Simulation summary

Ni3B(001) slab (space group Pnma), no spin
functional: PBEsol
specific surface energy: 2.69 J/m^2